DFT results

| crystal | space group | case | functional | remark | result | lab value |
|---|---|---|---|---|---|---|
| HfZrTi2As2 | I4mm | at 5 GPa | HSE | - | density of states within about 0.2 eV of the Fermi energy 0.348 states/eV per atom | - |
| Ti3Nb2HfN6 | P312 | - | r2SCAN-L | - | density of states within about 0.4 eV of the Fermi energy 0.557 states/eV per atom | - |
| W2SeS2Te | Cm | uniaxial [001] strain of +0.5% | rVV10 | - | lowest zone-centre optic mode frequency (negative when imaginary) 19.84 cm⁻¹ | - |
| Cr3Sr2As2O2 | I-4m2 | -2% (001) biaxial strain | DFT-LDA | - | magnetic moment 0.38 Bohr magnetons per atom | - |
| orthorhombic InYO3 | - | at p = 6 GPa | GGA-PBEsol | - | computed minimum vertical band gap 2.996 eV | - |
| W2B | I4/mcm | - | HSE | - | computed Eg 0.00 eV | band gap 0 eV (a metal, no gap) |
| LuCoC2 | Amm2 | +0.75% shear strain between [001] and [010] | HSE12 | doubtful: the differences between the cells may be largely numerical noise or rounding; without LO-TO splitting | highest Γ-point phonon frequency 1397 cm⁻¹ | - |
| W3Ta2Ge | R-3m | - | WC | - | density of states within about 0.2 eV of the Fermi energy 0.294 states/eV per atom | - |
| FeSc5Te6 | P-31m | - | WC | - | density of states within about 0.4 eV of the Fermi energy 0.773 states/eV per atom; spin polarization P close to the Fermi level -23.68 %; maximum atom-resolved spin moment 2.634 μB | - |
| Cd2Cu | Fm-3m | - | r²SCAN | - | density of states within about 0.4 eV of the Fermi energy 0.380 states/eV per atom; maximum phonon frequency at Γ (simulation cell) 176.2 cm⁻¹ | - |
| PtPdSi | F-43m | - | vdW-DF3-opt2 | without LO-TO splitting | highest Γ-point phonon frequency 320 cm⁻¹ | - |
| AlNiSc | P-62m | - | GGA-PBEsol | - | lowest zone-centre optic mode frequency (negative when imaginary) 143.7 cm⁻¹; phonon contribution to the basal-plane electrical resistivity at 300 K 49.80 μΩ cm; phonon resistivity ρph parallel to c at T = 300 K 21.59 μΩ cm; dimensionless electron–phonon coupling λel-ph 0.515; electron mean free path λ (300 K) 3.482 nm | - |
| MgZn3Zr4Rh4 | I4mm | -2.4% uniaxial strain along [001], other dimensions held | r²SCAN | - | average nearest-neighbour interatomic distance 2.698 Å; smallest first-neighbour distance of zirconium 2.726 Å; maximum distance from Zr to its first-shell neighbors 3.521 Å | - |
| NbTaC2 | P-6m2 | - | r²SCAN | - | formation energy per atom -0.58 eV per atom | - |
| LaBaNaBr6 | P3 | - | GGA-PBEsol | - | formation energy per atom -2.15 eV per atom | - |
| Zn3Cd2S3Se2 | R3m | - | PET-MAD-S 1.6 (machine-learned potential) | - | average volume per atom 23.0 Å^3/atom | - |
| Ni5Zr | Cmmm | - | HSE | - | lowest zone-centre optic mode frequency (negative when imaginary) 133.3 cm⁻¹ | - |
| MgCsP | P4/nmm | - | r²SCAN | doubtful: two programs disagree under PBEsol | κph ∥ c at 300 K 1.055 W/mK | - |
| ZrTi2N3 | I4/mmm | lattice parameters set to Ti2NbN3 values | r²SCAN | - | average nearest-neighbour interatomic distance 2.069 Å; average Zr-site bond length (6 nearest neighbors) 2.166 Å | - |
| TaTiSi | Fmmm | - | HSE | - | average volume per atom 15.6 Å^3/atom | - |
| InPS2Se2 | C2 | - | r2SCAN+D3(BJ) | - | static dielectric constant 9.2 | - |
| ZrCu2 | Cmcm | - | LAK | - | density of states within about 0.2 eV of the Fermi energy 0.870 states/eV per atom | - |
| AuK2I | Fm-3m | - | r²SCAN | - | formation energy per atom -1.01 eV per atom | - |
| Rb6OTe2 | P-3m1 | on the lattice of Cs6OTe2 | GGA-PBEsol | without LO-TO splitting | highest Γ-point phonon frequency 232 cm⁻¹ | - |